| compound | space group | case | method | result |
|---|---|---|---|---|
| ordered In$_{0.2}$Ga$_{0.4}$Al$_{0.4}$As | I$\bar{4}$m2 | biaxially strained by +2% in the (001) plane | r2SCAN+D3(BJ) | hole mass (harmonic mean over directions) 0.153 m_e |
| ordered Ga$_{0.25}$Al$_{0.75}$P$_{0.25}$As$_{0.75}$ | Pm | - | GFN1-xTB (tight binding) | volume 22 Å³/atom |